DFT (r2SCAN) run on BaIr2O6 (P-31m), neutral O interstitial, 27-atom cell finished: max. displacement of host atoms = 0.881 Å
DFT (r2SCAN) run on In3GaAl4N8 (Pm), neutral In interstitial, 32-atom cell finished: max. displacement of host atoms = 1.461 Å
DFT (r2SCAN) run on tetragonal Ca2MgNi4Sb3 (P-4m2, #115), neutral Mg interstitial, 30-atom cell finished: max. displacement of host atoms = 1.042 Å
DFT (r2SCAN) run on Sc3Si5 (P31m), neutral Sc interstitial, 24-atom cell finished: max. displacement of host atoms = 2.464 Å
hybrid DFT (HSE06) run on orthorhombic K7TaAs4 (Pmn21, #31), neutral vacancy on the As sublattice (6-fold site), 24-atom cell finished: max. displacement of host atoms = 0.377 Å
DFT (r2SCAN) run on rhombohedral Y8GaSb3Te4 (R-3m, #166), neutral interstitial B atom, 32-atom cell finished: max. displacement of host atoms = 0.360 Å
DFT (r2SCAN) run on monoclinic In3Al2NP4 (Cm, #8), neutral interstitial Li atom, 30-atom cell finished: max. displacement of host atoms = 0.125 Å
DFT (r2SCAN) run on SrScPO (Pmc21), neutral O interstitial, 32-atom cell finished: max. displacement of host atoms = 0.415 Å
DFT (r2SCAN) run on monoclinic Ga5AlAsSb5 (Pm, #6), neutral interstitial F atom, 24-atom cell finished: max. displacement of host atoms = 0.931 Å
DFT (r2SCAN) run on orthorhombic Sc4PdGa3 (Pmm2, #25), neutral interstitial C atom, 32-atom cell finished: max. displacement of host atoms = 0.139 Å
DFT (r2SCAN) run on Sr2PbSnO6 (P21/c), neutral O vacancy (site 1 of 3), 40-atom cell finished: max. displacement of host atoms = 0.337 Å
DFT (r2SCAN) run on cubic ZrCd3 (Pm-3m, #221), neutral interstitial C atom, 32-atom cell finished: max. displacement of host atoms = 0.159 Å
DFT (r2SCAN) run on hexagonal Ba2PtCuSb2 (P-6m2, #187), neutral interstitial C atom, 24-atom cell finished: max. displacement of host atoms = 0.871 Å
DFT (r2SCAN) run on rhombohedral Mg4Pt2Ag (R-3m, #166), neutral interstitial H atom, 28-atom cell finished: max. displacement of host atoms = 0.082 Å
DFT (r2SCAN) run on rhombohedral Ti2InS (R3m, #160), neutral interstitial O atom, 28-atom cell finished: max. displacement of host atoms = 0.210 Å
DFT (r2SCAN) run on monoclinic Cd5ZnTe6 (Pm, #6), neutral interstitial H atom, 24-atom cell finished: max. displacement of host atoms = 0.636 Å
r²SCAN+D3(BJ) run on Mo4S5SeTe2 (Pm), neutral Li interstitial, 24-atom cell finished: max. displacement of host atoms = 0.213 Å
DFT (r2SCAN) run on ScNiSi3 (Cmmm), neutral Sc interstitial, 50-atom cell finished: max. displacement of host atoms = 0.413 Å
DFT (r2SCAN) run on cubic Y4Bi3 (I-43d, #220), neutral Y interstitial, 28-atom cell finished: max. displacement of host atoms = 0.337 Å
DFT (r2SCAN) run on trigonal BaGaP2O8 (P-3, #147), neutral Ga interstitial, 36-atom cell finished: max. displacement of host atoms = 0.367 Å
DFT (PBEsol) run on orthorhombic Ni5Si (Cmmm, #65), neutral interstitial N atom, 36-atom cell finished: max. displacement of host atoms = 0.181 Å
hybrid DFT (HSE06) run on Sr3CaO4 (Pm-3m), neutral He interstitial, 32-atom cell finished: max. displacement of host atoms = 0.208 Å
DFT (r2SCAN) run on tetragonal NbRh5Si (P4/mmm, #123), neutral interstitial N atom, 28-atom cell finished: max. displacement of host atoms = 0.133 Å
DFT (r2SCAN) run on tetragonal Ca2Pt3InAl4 (P-4m2, #115), neutral In interstitial, 30-atom cell finished: max. displacement of host atoms = 2.336 Å
DFT (r2SCAN) run on rhombohedral SnSiO3 (R-3, #148), neutral interstitial Li atom, 30-atom cell finished: max. displacement of host atoms = 0.162 Å
DFT (r2SCAN) run on trigonal TlGeSbBr6 (P312, #149), neutral Br interstitial, 27-atom cell finished: max. displacement of host atoms = 0.558 Å
DFT (r2SCAN) run on monoclinic Na2HOBr (P21/m, #11), neutral interstitial Li atom, 30-atom cell finished: max. displacement of host atoms = 0.549 Å
DFT (r2SCAN) run on cubic NiAu7 (Fm-3m, #225), neutral Au interstitial, 32-atom cell finished: max. displacement of host atoms = 1.105 Å
DFT (r2SCAN) run on tetragonal La2AuCu2 (P4/mbm, #127), neutral vacancy on the Cu sublattice, 30-atom cell finished: max. displacement of host atoms = 0.172 Å
DFT (PBEsol) run on monoclinic Na2UTe2O10 (C2/m, #12), neutral Na interstitial, 30-atom cell finished: max. displacement of host atoms = 0.528 Å
r²SCAN+D3(BJ) run on tetragonal HfTaSe (P4/nmm, #129), neutral Se interstitial, 24-atom cell finished: max. displacement of host atoms = 0.516 Å
DFT (r2SCAN) run on tetragonal WMo8 (I4/mmm, #139), neutral interstitial C atom, 27-atom cell finished: max. displacement of host atoms = 0.355 Å